Calculated properties

Compound; Case; Functional; Remark; ¹⁷O C_Q [MHz]
InGaZnO4 (amorphous, quench rate = 270 K/ps); O atom (bonded to 3 Ga at 1.83 to 1.89 Å), quenched structure 5, no defects; LAK on r2SCAN geometries; "such values missed their lab check; a learned potential made the glass"; 5.09